in-plane V_Se–V_Se divacancy in free-standing monolayer 1T-SnSe2 by dielectric-dependent range-separated hybrid r²SCAN (remark: depends on the cell's size; such values missed their lab check) → donor level (+1/0) above E_v 1.39 eV, donor level (+1/0) below E_c 0.97 eV, Fermi-level position of the +1/0 charge-state transition, with the vacuum level as zero -5.65 eV
amorphous InGaZnO4, Zn atom (neighbours O at 1.93, 1.97, 1.99 and 2.07 Å; H at 1.81 Å; nearest metal Zn at 2.80 Å; 1.81 Å from the defect) at an O vacancy holding two H (charge +1; as two H on metals; the missing O was bonded to 1 Ga and 3 Zn; nearest metals Zn at 1.8 Å, Zn at 1.9 Å, Zn at 2.6 Å, Ga at 3.1 Å and In at 3.4 Å) by r2SCAN (remark: a learned potential made the glass; the structure isn't a minimum in HSE06; this form is never the stable one in HSE06) → l = 0 component of the spin population in the atom's PAW augmentation sphere -0.009 electrons, p contribution to the atom's net spin in its projector augmented-wave (PAW) sphere -0.003 electrons, d-orbital spin population in the atom's PAW sphere 0.064 electrons
a free-standing (-101) film of 8 cation layers cut from monoclinic (P21/c) HfO2, with 2 × (O replaced by 2 F) on each face per 35 Å² cell by r²SCAN+rVV10 (remark: not checked against measurements) → deviation of the cation interplanar spacing d_1,2 from its bulk value (planes indexed from the surface, averaged over the two film surfaces) 0.3 %, deviation of the cation interplanar spacing d_2,3 from its bulk value (planes indexed from the surface, averaged over the two film surfaces) 0.9 %, deviation of the cation interplanar spacing d_3,4 from its bulk value (planes indexed from the surface, averaged over the two film surfaces) 0.1 %, deviation of the cation interplanar spacing d_4,5 from its bulk value (planes indexed from the surface, averaged over the two film surfaces) 0.5 %
amorphous In-Ga-Zn oxide (In:Ga:Zn = 1:2:1), Ga atom (bonded to 4 O; 3.39 Å from the defect) at an O vacancy (charge +2; the missing O was bonded to 2 Ga and 1 Zn; nearest metals Zn at 2.1 Å, Ga at 2.7 Å, Ga at 2.9 Å, Ga at 3.3 Å and Ga at 3.3 Å) by r2SCAN (remark: not checked against measurements; a learned potential made the glass; includes a lasting rearrangement of the glass; without the cell's charged background, about 0.2 eV higher per unit of positive charge; with the core hole its sign may differ) → initial-state contribution to the Ga 1s binding energy shift from the average over Ga atoms in the defect-free film -0.13 eV, initial-state Ga 1s core-level shift (CLS) from the same atom's binding energy in the pristine structure -0.28 eV
Al(hfac)Cl2 adsorbed on Al-terminated θ-CuAl2(001), hfac: hexafluoroacetylacetonate by detailed balance with unit sticking on optB88-vdW//rev-vdW-DF2 (remark: the same calculation in rev-vdW-DF2 missed its lab check on binding energies) → log10 of the thermal desorption rate constant k_des in s⁻¹ at 200 °C -11.2, log10 of the thermal desorption rate constant k_des in s⁻¹ at 300 °C -6.0, log10 of the thermal desorption rate constant k_des in s⁻¹ at 400 °C -2.3
low quartz (SiO2), magnesium substituting for silicon paired with an oxygen-site vacancy, charge -1, spin 1/2, about C1 symmetry, nucleus: O with 2 Si at 1.61 Å, 1.61 Å from the atom with the most spin by DD-PBE0 on HSE06 geometries → isotropic ¹⁷O hyperfine constant A_iso -80.4 MHz, b(¹⁷O) in A∥ = a + 2b -7.95 MHz, eQV_zz/h at the ¹⁷O nucleus -5.60 MHz, ∫(ρ↑ − ρ↓) dV over the atom's Voronoi cell 0.053 electrons
2H-WS2 (P63/mmc), interstitial Li, in the growth that favours it most, with chemical potentials relative to the elements of -1.58 eV for Li by r²SCAN+rVV10 with HSE06 band edges (remark: a lower state may be missing; not checked against measurements) → formation energy in the +1 charge state with the Fermi level at the valence band maximum -0.09 eV, midgap formation energy 0.70 eV
the reaction N2H4* → NH2NH* + H* on Ru(0001) precovered with 5.9 NH per nm², 1.02 nm² cell by RPBE//rev-vdW-DF2 (remark: not checked against measurements) → reaction energy with each species adsorbed separately -0.38 eV
gas-phase ion-pair formation e⁻ + SiMe2(nPr) → SiMe2⁻ + nPr⁺ (rearranged) + e⁻ by PBE0-D3(BJ)//ωB97X-D3(BJ) (remark: not checked against measurements) → thermodynamic threshold (T = 0 K) 9.29 eV
β-Si3N4, interstitial platinum, charge -1, spin 1/2, about C3h symmetry, nucleus: N with 3 Si at 1.73 to 1.74 Å, 5.99 Å from the atom with the most spin, mean of 6 alike by HSE06 (remark: this charge is never the stable one) → a_iso(¹⁴N) 0.77 MHz, ¹⁴N dipolar HFCC A_dip (A∥ = A_iso + 2A_dip) 0.08 MHz, ¹⁴N nuclear quadrupole coupling constant -2.39 MHz, η 0.08, ∫(ρ↑ − ρ↓) dV over the atom's Voronoi cell 0.002 electrons, l = 1 component of the spin population in the atom's PAW sphere 0.001 electrons
aqueous C7H5N2⁻, singlet; ligand, in any protonation state: benzimidazole by ωB97M-V/SMD//B3LYP-D4 with 12 explicit outer waters → mean IAO-derived total charge carried by the outer-shell waters -0.35 e
CaPdIn (Pnma), r2SCAN structure, axes b < a < c by PBEsol → Sharvin conductance per unit area through the (001) plane 0.352 ×10¹⁵ S/m², Sharvin conductance per unit area through the (100) plane 0.398 ×10¹⁵ S/m², Sharvin conductance per unit area through the (010) plane 0.547 ×10¹⁵ S/m², Sharvin conductance per unit area through the (110) plane 0.542 ×10¹⁵ S/m², Sharvin conductance per unit area through the (101) plane 0.388 ×10¹⁵ S/m², Sharvin conductance per unit area through the (011) plane 0.523 ×10¹⁵ S/m²
gaseous ZnEt(OSiMe3), name: ethyl(trimethylsiloxo)zinc by ωB97M-V//ωB97X-D3(BJ) → positive-ion energy change on relaxing from the neutral's geometry -0.77 eV
HfO2/SiO2 on Si0.75Ge0.25(001) strained to Si, Ge atom (bonded to 1 P at 2.36 Å, 2 Si at 2.38 Å and 1 Ge at 2.44 Å; bonded to the added P; 1.7 Å into the Si0.75Ge0.25 from the Si0.75Ge0.25/SiO2 interface at the channel's lower face) at a Si dangling bond (backed by two Ge and one O) with P in place of the Si (charge 0; 0.3 Å into the Si0.75Ge0.25 from the Si0.75Ge0.25/SiO2 interface at the channel's lower face) in a stack by PBEsol ΔSCF on HSE06 geometries (remark: atoms' shifts narrowly missed their lab check; one small model of the interface; the alloy is an ordered stand-in) → E_B(Ge 2p) − ⟨E_B⟩(Ge 2p inside defect-free Si0.75Ge0.25) 0.05 eV, initial-state contribution to the Ge 2p core-level shift relative to the mean line position inside defect-free Si0.75Ge0.25 -0.01 eV, core-hole screening term in the germanium 2p photoemission shift from the mean line inside the Si0.75Ge0.25 before the defect is introduced 0.06 eV
monoclinic (P21/c) ZrO2 with Ge on 6.25% of the cation sites, stress-free, one quasi-random Zr30Ge2O64 cell by PBEsol (remark: not checked against measurements) → direction-averaged optical permittivity 5.27
CH2CCH2 adsorbed on Cu(111) by rev-vdW-DF2 (remark: this method missed its lab check) → adsorption energy E_ads (negative = bound) -0.63 eV, formation energy relative to CH4(g) and H2(g) 4.08 eV
bcc Li by PBEsol (remark: not checked against measurements) → resistivity–mean free path product, constant-λ approximation 9.41 ×10⁻¹⁶ Ω m²
reaction Ti(SiCl3)Cl3(g) + e⁻ → Ti(SiCl3)Cl2⁺(g) + Cl(g) + 2e⁻ by B2GP-PLYP-D3(BJ)//ωB97X-D3(BJ) (remark: not checked against measurements; a ground state's spin is unsure) → thermodynamic threshold (T = 0 K) 11.60 eV
Langmuir–Hinshelwood step N(CH3)2* + NH3* → HN(CH3)2* + NH2* on Mo(110) by rev-vdW-DF2 (remark: not checked against measurements) → reaction energy with each species adsorbed separately -0.08 eV
amorphous Al2O3 with 7.2 OH/nm², reaction O-H* + MoCl5 → O-MoCl4* + HCl at a full inhibitor layer of butylphosphonic acid (bound by BuPO3H2 + OH* → PC4H10O3* + H2O; 5.4 per nm²), 1.11 nm² cell, gas at 10 Pa by transition-state theory on rev-vdW-DF2//r²SCAN+rVV10 (remark: not checked against measurements; from a constrained structure, not a true saddle; one patch of a glass that a learned potential made; the reference layer relaxed to a lower form; the slab has a lower form; with estimated vibrations) → decadic logarithm of the rate coefficient in s⁻¹ for reaction out of the adsorbed state at 400 °C -61.3
TiO2 in its rutile form, (101) film strained 25% of the way to the lattice of RuO2, space group P21/c by r²SCAN+rVV10 (remark: not checked against measurements) → strain energy relative to the unstrained cell 1.0 meV per formula unit, mean of the two in-plane principal stresses (tension taken as positive) -1.3 GPa, in-plane strain imposed via the basal lattice parameter (positive = tensile) -0.64 %, in-plane strain ε_∥ applied via c (> 0 for tension) 1.32 %
tetragonal (P4mm) BaTiO3(001) sandwiched between short-circuited Cr(001) electrodes, 16 cation planes thick, ending in TiO2 below and BaO above, bcc Cr strained to fit the film, single domain, polarized away from the top interface, reached by spontaneous reversal from the opposite polarity by r²SCAN+rVV10 (remark: the same calculation in HSE06 missed its lab check; carriers spilled into the film in r2SCAN+rVV10, so barriers and fields reflect a pinned band edge, not the interface) → Schottky barrier for electrons Φ_Bn (P away from the contact) -0.49 eV, Schottky barrier for electrons Φ_Bn (P toward the contact) 0.03 eV, depth of the valence-band maximum below the electrode Fermi level (P away from the interface) 2.72 eV, p-type SBH (polarization into the interface) 2.20 eV
the gas-phase oxidative addition RhH(CO)3 + HI → RhH2I(CO)3 by PBE0-D3(BJ)//ωB97X-D3(BJ) (remark: the same calculation in ωB97M-V missed its lab check on activation energies; part of the path wasn't followed, so the barrier may be higher) → enthalpy change from the separated reactants to the singlet activated complex at 298 K -22.7 kJ mol⁻¹
gaseous VCl3(NMe2), name: trichloro(dimethylamido)vanadium by ωB97M-V//ωB97X-D3(BJ) (remark: not checked against measurements) → vertical first electron affinity 2.54 eV, adiabatic EA 3.11 eV